At the r2SCAN+rVV10 level, a Br atom (bonded to Ti, and to 2 Mo of the surface; one of 2 alike) of intact adsorbed TiBr4 on pristine molybdenum (110) substrate (coverage 0.89 per nm²) (remark: partly dissociated, with a bond stretched by over 18%; at best metastable, as a reacted form is lower) shows a bonded Br–Ti distance of 2.61 Å, a distance from Br to the nearest surface Mo atom of 2.74 Å, a d_max(Br–Mo) to the surface of 2.88 Å and a height relative to the topmost heavy atom of the surface before adsorption of 2.5 Å.